Simulation summary

Formula	Space group	System	Method	Remark	Result
Hf3SnO8	P-43m	-	AM05	-	calculated bandgap energy 3.72 eV
AgCu5Zn4	P4/mmm	(110) slab, 6.2 Å thick film	r2SCAN+rVV10	doubtful: the cells may differ in a second way, such as a distortion that only some of them made, so their differences needn't come from the stated change	surface energy γ 1.52 J m-2
CuGaAl	P4/nmm	(100) surface, 4.1 Å film	r2SCAN+D3(BJ)	doubtful	average DOS within approximately ±0.2 eV of the Fermi level 0.353 states/eV per atom
Y2ScCu3	P4/mmm	(101) surface, 9.6 Å film	SOGGA	-	electron work function 3.46 eV
Ca2Bi2Se5	P-3m1	Mg substituting for Bi, 1 in 8	LDA	doubtful	total magnetic moment per cell 0.001 μB; highest spin magnetic moment among all atomic sites 0.000 μB
Ca5MgS6	C2/m	(010) surface, 5.9 Å film	PBEsol	-	calculated smallest direct gap 1.548 eV
Ag2In2SSe3	C2	Cl replacing S, 1/4 substitution	HSE06	doubtful: it includes the strain energy of another functional's geometry	substitution energy 0.70 eV
Sn2SiGe3	P1	Bi replacing Ge (site 3 of 6), 1/12 substitution	SevenNet-0 (machine-learned potential)	-	substitution energy 0.64 eV
Y2InN	Cmcm	-	HSE06	-	calculated bandgap energy 0.00 eV
Rb2VF4	I4/mmm	neutral Rb vacancy, 28-atom cell	r2SCAN	doubtful	total magnetic moment per cell 0.126 μB; highest spin magnetic moment among all atomic sites 2.235 μB
WMo2S3Te3	Cm	atomically thin sheet, 1-layer	LDA	doubtful	electron affinity χ 5.03 eV
Sc2SbS	R3m	-	PBEsol	without LO-TO splitting	highest Γ-point phonon frequency 327 cm^-1
RuRh4	C2/m	neutral O interstitial, 30-atom cell, Rh-rich	MACE-MPA-0 (machine-learned potential)	-	formation energy 1.47 eV
Mg5YPt	Cmcm	-	r2SCAN	-	length of lattice vector a 4.290 Å; b-axis lattice constant 10.07 Å; c 14.28 Å
SrMgAu2Ge2	P-3m1	-	r2SCAN+SOC	-	formation energy from the elements -0.57 eV atom⁻¹
SnGe3	R3m	neutral interstitial Sn, 32-atom simulation cell, Ge-rich chemical potentials	HSE06	doubtful: it includes the strain energy of another functional's geometry	formation energy 2.89 eV
monoclinic MnGeO3	-	Sb replacing Ge, 1/8 substitution	r2SCAN	not the ground state	total magnetic moment per cell 39 μB; highest spin magnetic moment among all atomic sites 4.349 μB
PdF3	P321	Au substituting for Pd (site 1 of 2), 1 in 9	r2SCAN	-	average DOS within approximately ±0.4 eV of the Fermi level 0.299 states/eV per atom
Ga5Al2As7	I-4m2	neutral As vacancy (site 1 of 4), 28-atom cell	PBEsol	-	mean outward relaxation of the nearest neighbours around the defect -0.169 Å; max. displacement of host atoms 1.018 Å
CsCuF3	P4/mbm	(100) slab, 9.7 Å thick film	LDA	-	net magnetic moment μ 0.01 Bohr magnetons per atom
NbTe4	C2/c	Cu replacing Nb, 1/6 substitution	r2SCAN	-	substitution energy 2.61 eV
Pb5HgTe6	C2/m	Br replacing Te (site 1 of 2), 1/24 substitution	r2SCAN	doubtful	substitution energy -1.11 eV
Ba4SbI5	C2/m	-	PET-MAD-S 1.6 (machine-learned potential)	doubtful	volume per atom 48.9 Å³/atom
Mn2FeGa	-	slab model of the (110) surface, film thickness ~8 Å	PBEsol	doubtful	electron work function 4.70 eV